Calculated properties

[r2SCAN+rVV10] Nb2Se9 (P-1): energy of formation = -0.59 eV/atom
[HSE06] LuV₀.₅Ni₀.₅O₃ (Pnma), configurationally random alloy: computed band gap = 2.05 eV
[r2SCAN with HSE06 band edges] rhombohedral InSc₃S₆ (R3), In vacancy, at the allowed chemical potentials that minimize its formation energy (remark: further charges may be stable): formation energy with Fermi level at valence band top (charge +3) = 0.97 eV, formation energy with Fermi level at valence band top (charge +1) = 1.74 eV, formation energy with Fermi level at valence band top (charge 0) = 3.36 eV, formation energy with Fermi level at valence band top (charge -1) = 3.61 eV, formation energy with Fermi level at valence band top (charge -3) = 5.41 eV
[HSE06] (100)-oriented triclinic FeAg₃F₈ surface (P1), Ag-terminated, with F beneath, from the bulk band edges: ionization energy = 8.17 eV
[HSE06] tetragonal ordered Cd₀.₇₅Zn₀.₂₅Te (I-42m), Te vacancy: transition level above valence band (+2/0) = 0.91 eV, transition level below conduction band (+2/0) = 0.80 eV
[r2SCAN] (10-12)-oriented hexagonal Y₅Ge₃C surface (P6₃/mcm), Ge-terminated, with Y beneath: work function = 3.55 eV
[r2SCAN+rVV10] C4H5CdN3O6 (P21/c): computed band gap = 3.93 eV
[r2SCAN] (100)-oriented triclinic NbCuO₃F surface (P-1), F-terminated, with CuNbO₂ beneath: moment within spheres of topmost atoms (Cu) = 0.67 μB
[r2SCAN] diamond cubic silicon (Fd-3m), substitutional S dopant complexed with a substitutional Te dopant: binding energy (positive if they attract) (S_Si(+1) + Te_Si(+1) → S_Si–Te_Si(+2)) = 1.67 eV, binding energy (positive if they attract) (S_Si(0) + Te_Si(+1) → S_Si–Te_Si(+1)) = 1.78 eV, binding energy (positive if they attract) (S_Si(0) + Te_Si(0) → S_Si–Te_Si(0)) = 1.75 eV
[r2SCAN+rVV10] Ge₀.₇₄₃Sr₀.₂₅₇Te (Fm-3m), configurationally random alloy: mixing energy = 59.8 meV/atom, interaction parameter = 0.627 eV per shared site, density = 5.57 g/cm³, volume above Vegard's law = 5.9 %
[r2SCAN+rVV10 with HSE06 band edges] AgCd2AlTe4 (I-42m), Li on Cd's site, in the growth that favours it most: formation energy with Fermi level in mid gap = 0.01 eV
[r2SCAN with HSE06 band edges] α-Mg2V2O7 (P21/c) (remark: only lower bounds): p type limit above valence band = 1.50 eV, n type limit below conduction band = 0.42 eV
[HSE06] Hf0.259Ti0.741Se2 (P-3m1), random alloy: computed least direct gap = 0.92 eV
[r2SCAN] YMg0.233Zn0.767 (Pm-3m), random alloy: mean nearest neighbour distances (Y–Mg) = 3.22 Å, mean nearest neighbour distances (Y–Zn) = 3.11 Å
[r2SCAN+rVV10 with HSE06 band edges] LiNb6Cl19 (Pmma), interstitial H: emission width at 300 K (hole capture at charge 0) = 0.22 eV
[r2SCAN with HSE06 band edges] orthorhombic lanthanum disulfide (Pnma), H interstitial defect: transition level above valence band (+1/0) = 1.29 eV, transition level below conduction band (+1/0) = 0.02 eV